DFT results

crystal; space group; case; theory; result; experimental value
chlorothiazide form I (C7H6ClN3O4S2); -; -; HSE06+BSE; "binding energy of the lowest direct exciton 1.579 eV; energy of the lowest bright exciton 3.199 eV; refractive index at 589 nm with excitons 1.935"; -
GeH4; I-43m; at 1 GPa; HSE06+BSE; "binding energy of the lowest direct exciton 1.404 eV; energy of the lowest bright exciton 6.291 eV; refractive index at 589 nm with excitons 1.869"; -
SrTa2O6; C2/m; -; HSE06+BSE; "binding energy of the lowest direct exciton 1.084 eV; energy of the lowest bright exciton 4.822 eV; refractive index at 589 nm with excitons 2.027"; -
C6H5NO2; P-1; -; HSE06+BSE; "binding energy of the lowest direct exciton 2.776 eV; energy of the lowest bright exciton 3.321 eV"; -
hcp Ar; P6_3/mmc; -; HSE06+BSE; "binding energy of the lowest direct exciton 2.458 eV; energy of the lowest bright exciton 7.733 eV; refractive index at 589 nm with excitons 1.381"; Ar (solid, Fm-3m): exciton binding energy = 2.36 eV (depends on the exciton model applied), refractive index = 1.29 (20 K)
LiNbO3-type MgTiO3; R3c; -2% biaxial strain in the (0001) plane; HSE06+BSE; "binding energy of the lowest direct exciton 0.871 eV; energy of the lowest bright exciton 4.646 eV; refractive index at 589 nm with excitons 2.268"; unstrained MgTiO3 (geikielite (hexagonal), R-3): refractive index = 2.19 (mean index)
CsScZnF6; P312; -; HSE06+BSE; "binding energy of the lowest direct exciton 2.550 eV; energy of the lowest bright exciton 5.372 eV; refractive index at 589 nm with excitons 1.528"; -
TiPbAs2O8; C2/m; +1.5% (010) biaxial strain; HSE06+BSE; "binding energy of the lowest direct exciton 0.915 eV; refractive index at 589 nm with excitons 2.155"; -